vanadium-for-hafnium substitution in an isolated 1T-phase HfS2 monolayer / r2SCAN+rVV10 + SOC (remark: such values missed their lab check) / acceptor ionization energy (0/-1): 0.58 eV / transition level ε(0/-1) measured down from the CBM: 0.98 eV / charge-state transition energy E(0/-1) on the absolute vacuum scale: -6.06 eV / transition level ε(-1/-2) measured from the VBM: 1.74 eV / transition level ε(-1/-2) measured down from the CBM: -0.17 eV / charge-state transition energy E(-1/-2) on the absolute vacuum scale: -4.91 eV
gaseous SiClI3, 10 Pa in 100 Pa of N2 / unimolecular rate theory on ωB97M-V//PBE0-D3(BJ) (remark: this method missed its lab check on main-group rates) / log10 of an upper bound on the summed rates of all one-step unimolecular decomposition channels in s⁻¹ at 100 °C: -21.6 / log10 of an upper bound on the summed rates of all one-step unimolecular decomposition channels in s⁻¹ at 200 °C: -14.1 / log10 of an upper bound on the summed rates of all one-step unimolecular decomposition channels in s⁻¹ at 300 °C: -9.3 / log10 of an upper bound on the summed rates of all one-step unimolecular decomposition channels in s⁻¹ at 400 °C: -6.1 / temperature for an upper-limit total one-step unimolecular decomposition rate of 0.01 s⁻¹: 600 °C
amorphous Ta2O5, reaction Ta-O + H2O → Ta-OH + H-O of one molecule with one Ta-O bond, at one 1.81 Å bond picked as typical, with the attacked Ta bonded to 5 O, and the leaving O to 2 Ta at an angle of 141° to the bond / PBE0-D3(BJ) on r2SCAN+rVV10 geometries (remark: the same calculation in r2SCAN+rVV10 missed its lab check on reaction energies; a learned potential made the glass; the search is unsure in glasses with a metal; the attacked bond doesn't fully break) / energy of reaction from the separated gas molecule and glass, negative when energetically favored: 0.08 eV
P substituting for Al at the coincidence interface of Al3Sc(111) with N-terminated TiN(111), one solute atom per 0.87 nm², matched at 1:4 surface cells, rotated by 0°, TiN strained by -3.4% and -3.4% / DFT (PBEsol) (remark: the same calculation in r2SCAN missed its lab check; an idealized interface, with no sites tried inside the TiN; the conductor would break within itself first) / ΔW_sep per solute atom (Rice-Wang), solute on the Al3Sc fracture surface, negative for embrittlement: -0.84 eV
freestanding (001)-oriented monoclinic ZrO2 (P21/c) thin film with a thickness of 6 cation layers, 1 NH3 adsorbed on each surface per 27 Å² cell / r2SCAN+rVV10 (remark: not checked against measurements) / mean metal–ligand bond length of surface OH species attached to 2 metal centres: 2.18 Å / average Bader charge on surface OH groups coordinated to 2 metal atoms: -0.72 e
bare W(110) slab, reaction Hf(MeCp)2Me(OMe) → C14H19HfO* + H* (by C-H scission; Hf(MeCp)2Me(OMe) = methoxo(methyl)bis(methylcyclopentadienyl)hafnium) at a full inhibitor layer of acetylacetone (enol) (bound by Hacac → C5H7O2* + ½ H2; 2.7 per nm²), surface cell area 1.48 nm² / r2SCAN+rVV10 (remark: not checked against measurements; an unconfirmed saddle) / transition-state energy relative to the separated reactants: 1.00 eV / surface reaction barrier starting from the adsorbed state: 1.82 eV / increase in TS energy caused by the inhibitor, relative to the uninhibited surface, each at its best site: 3.94 eV
regular As-As bond near the Al2O3/As-terminated In0.5Ga0.5As(001) interface, 1.2 Å into the In0.5Ga0.5As from interface 1, the upper As-terminated (001) face of In0.5Ga0.5As against Al2O3, total charge 0, reaction: among the atoms of As-As + HF, a step that breaks As-As, Al-O and F-H and forms As-As, As-H, Al-F and Al-F / RPBE (remark: one path at one site in one model; a more direct path may be much lower; an end point may not be fully relaxed; not checked against measurements) / back-reaction barrier, Eb,rev: 1.50 eV
YCI [C2/m], structure optimized with r2SCAN, axes chosen so that c > a > b / hybrid DFT (HSE06) (remark: without dispersion, so weakly bound layers or chains may lie too far apart) / ρλ (constant λ, from direction-averaged σ): 43.2 ×10⁻¹⁶ Ω m²
dissociation of H from adsorbed BHOC(CH3)(CHC(CH3)(O)), leaving BOC(CH3)(CHC(CH3)(O))* with H* also adsorbed, at Ir(211) / optB88-vdW//rev-vdW-DF2 (remark: the same calculation in rev-vdW-DF2 missed its lab check) / ETS − EIS, with the adsorbed reactant as initial state: 0.38 eV
Cl solute atom in the [001]-tilt Σ5 (310) symmetric grain boundary of bcc Mo, 1 solute atom per 0.78 nm² / DFT (PBEsol) (remark: the same calculation in r2SCAN missed its lab check) / solute binding energy at the most stable site relative to a substitutional site in bulk Mo, negative if bound: -1.56 eV
beta-silicon nitride, Mg at the Si position paired with a N vacancy, N site surrounded by 3 Si atoms averaging 1.74 Å away, m_tot(q = -2) = 1 μB, m_tot(q = -3) = 0 μB / DFT (r2SCAN) (remark: the pair isn't bound at some charges) / generalized coordinate change ΔQ, charge states -2/-3: 1.37 amu^½ Å / largest atomic displacement between the -2 and -3 charge states: 0.11 Å
Cl-terminated Si(100)-(2×1) (one Cl per dimer atom), surface Si atom (bonded to 3 Si, and to I of the adsorbate; 1.9 Å below the adsorbate-free surface's top heavy atom) beside reacted SiH2I2 (split into ClH2ISi (with Cl from the slab, with no bond to the surface) and I (on Si)), adsorbate coverage of 0.85 per nm² / r2SCAN ΔSCF on r2SCAN+rVV10 geometries (remark: its lab check passed, but had no case like this; other products may be lower) / BE(Si 2p3/2) relative to E_vac of the surface prior to adsorption (single-line experimental calibration): 105.53 eV / binding energy offset of the silicon 2p3/2 photoemission peak from the substrate's own peak: 0.61 eV / initial-state term of ΔEB(Si 2p3/2) relative to the substrate line: 0.50 eV / relaxation contribution to the Si 2p3/2 chemical shift with respect to the substrate peak: 0.11 eV
gas-phase electron-impact dissociative ionization e + C2F5CN → CF2CN⁺ + CF3 + 2e, parent molecule: pentafluoropropionitrile / CCSD(T)//ωB97X-D3(BJ) / 0 K thermochemical threshold energy: 13.28 eV
clean (100)-oriented TiN surface, reaction C2H3O2* → C2H3O* + O* at a full inhibitor layer of acetic acid (bound by AcOH → C2H3O2* + ½ H2; 5.6 per nm²), surface cell area 1.78 nm² / RPBE//r2SCAN+rVV10 (remark: r2SCAN+rVV10 missed its lab check on layers' densities and losses) / activation energy barrier: 2.54 eV
Ge-O bond breaking by HCl(aq) in GeO2 modeled as a GeF3-OGe(OH)3 cluster, 3 extra explicit H2O, [preassociated etchant] = 1 M, associative mechanism / ωB97M-V/C-PCM//B3LYP-D4 (remark: this method missed its lab check; the change with temperature is unreliable) / log10 of the Eyring rate constant per bond (s⁻¹) at 80 °C and 1 M preassociated etchant: 8.4
cubic Laves phase NaPt2, after r2SCAN structural relaxation / LAK + Boltzmann transport with a constant mean free path (remark: the same calculation in r2SCAN missed its lab check) / low-field ordinary Hall constant at 295 K (positive if hole-like): 1.80 ×10⁻¹⁰ m³/C
amorphous TiO2 surface with an OH density of 4.1 nm⁻², reaction [C5H7O2]* + HfCl4 → Cl* + [C5H7O2]HfCl3* at a full inhibitor layer of acetylacetone (enol) (bound by Hacac + OH* → C5H7O2* + H2O; 2.0 per nm²), cell footprint 1.46 nm², gas pressure set to 10 Pa / transition-state theory on rev-vdW-DF2//r2SCAN+rVV10 (remark: not checked against measurements; a higher saddle may lie on the way; one patch of a glass that a learned potential made; the product can fall back, so it assumes a further step that takes 1 s; with estimated vibrations) / log10 of net reaction events per site per second at 150 °C, disregarding competing reactions: -9.6 / log10 of net reaction events per site per second at 250 °C, disregarding competing reactions: -7.8 / log10 of net reaction events per site per second at 350 °C, disregarding competing reactions: -8.1
vacancy of B beside a vacancy of N in free-standing monolayer h-BN / r2SCAN+rVV10 (remark: the conduction band edge is a weakly bound state; such values missed their lab check) / transition level ε(0/-1) measured down from the CBM: 2.89 eV
gas-phase reaction Zn(NHtBu)2 → Zn(NH2)(NHtBu) + Me2C=CH2 / CCSD(T)//PBE0-D3(BJ) (remark: not checked against measurements) / reaction enthalpy at 298 K: 67.2 kJ/mol
InGaZnO4 in a low-density amorphous state at 4.75 g/cm³, O atom (bonded to 1 In, 2 Ga and 1 Zn; 2.97 Å from the defect) at an O vacancy (charge +2; the missing O was bonded to 1 In, 1 Ga and 2 Zn; nearest metals Zn at 2.0 Å, Ga at 2.1 Å, Zn at 2.1 Å, In at 2.9 Å and Zn at 3.1 Å) / HSE06 on r2SCAN geometries (remark: such values missed their lab check; a learned potential made the glass) / nuclear quadrupole coupling constant C_Q of ¹⁷O: -3.77 MHz
bare m-HfO2(-111) surface, O atom (bonded to H and C, and to Hf of the surface; donating an H bond to O) of intact adsorbed MeOH, adsorbate coverage of 0.76 per nm² / HSE06 ΔSCF on r2SCAN+rVV10 geometries (remark: not checked against measurements) / O 1s core-level shift relative to O bonded to H and C in gas-phase methanol: -1.22 eV
dissociation of gaseous AsBr2⁺ into AsBr and Br⁺ / ωB97M-V//ωB97X-D3(BJ) (remark: not checked against measurements) / energy of dissociation at 0 K: 5.82 eV
an extra Ir atom in amorphous W39Si23N38, relaxed from the largest voids, mean over sites / RPBE on r2SCAN geometries (remark: not checked against measurements; a learned potential made the glass; the glass settled further at some sites) / E_sol (ref. bulk Ir): 0.46 eV
cubic BAs [F-43m], Se on As's site, charge +1, no free-carrier scattering / PBEsol (partly with r2SCAN force constants) + T-matrix and Boltzmann transport (remark: the same calculation in r2SCAN missed its lab check on dopants that give free carriers) / number density of defects degrading the 300 K lattice thermal conductivity by 10%: 1.4e+19 cm^-3 / number density of defects degrading the 300 K lattice thermal conductivity by 50%: 1.7e+20 cm^-3
the aqueous conversion of [CeF(H2O)7]²⁺ (distorted dodecahedral, doublet) to [CeF(H2O)8]²⁺ (tricapped trigonal prismatic, doublet), balanced by liquid water / r2SCAN-D4/SMD//B3LYP-D4 with no outer waters (remark: not checked against measurements; Ce's f orbital was held fixed, which can move it by several kJ/mol) / change in standard Gibbs free energy at 25 °C: 3.9 kJ/mol
dissociation of adsorbed CH3OH into CH2OH* and H* on Al-terminated Al3Ti(110) / RPBE//rev-vdW-DF2 (remark: not checked against measurements) / ΔE of reaction with adsorbates at infinite separation: 0.54 eV
niobium(IV) carbide [Fm-3m] / DFT (r2SCAN) / ⟨q_Bader⟩ (Nb): 1.81 e / ⟨q_Bader⟩ (C): -1.81 e
Cl-covered Ag(100) at a coverage of 6.0 Cl atoms/nm², starting from the clean surface, reaction HCl(g) → Cl(surface) + 1/2 H2(g), 1.33 nm² supercell / r2SCAN+rVV10 (remark: this method missed its lab check) / mean differential reaction energy over the range from zero to this coverage: -1.16 eV
uncovered MgO (100) crystal face, etch step COF2(g) → COF (on 1 Mg and 1 O) + F (on 2 Mg) (COF2 breaking its C-F bond), cell area 1.41 nm² / HSE06-D3(BJ)//r2SCAN+rVV10 (remark: not checked against measurements; a lower path may exist; the path starts from an adduct; the product is barely a minimum; the saddle covers only a later part of the step; the saddle covers only part of the step; the saddle may be that of another motion) / back-reaction barrier: 0.01 eV
molybdenum disilicide [I4/mmm], Na at the Mo position, rich conditions defined by equilibrium with the elemental solids or by vacancy formation energies falling to zero, other intermetallic or compound phases disregarded / PBEsol on r2SCAN geometries (remark: not checked against measurements; may not be converged with the cell's size) / E_sol(Na), Mo-rich, μ_Na = E_bulk(Na): 4.80 eV / E_sol(Na), Si-rich, μ_Na = E_bulk(Na): 3.00 eV
the aqueous cleavage of the Si-N bond of Si(SiH3)(NH2)2-NHSiH3 (a cluster model of silicon-rich nitride) by water, 3 further explicit waters, in pure water, associative path / ωB97M-V/C-PCM//B3LYP-D4 (remark: this method missed its lab check; the change with temperature is unreliable; ωB97M-V's Si-N barriers are far below those from measured etch rates) / log₁₀(k_TST/s⁻¹) per bond (pure H₂O, 80 °C): 0.1 / log₁₀(k_TST/s⁻¹) per bond (pure H₂O, 160 °C): 0.8
gas-phase reaction InBr3(NH2Me) → InBr3 + MeNH2 / PBE0-D3(BJ) / length of the In-N bond to the dissociating ligand before dissociation: 2.282 Å / Wiberg-Mayer bond order to the leaving group (total): 0.39 / relaxed force constant of the dissociating bond: 103 N/m / atoms-in-molecules (AIM) charge on the leaving ligand in the reactant: 0.15 e / De (frozen fragment geometries): 149 kJ/mol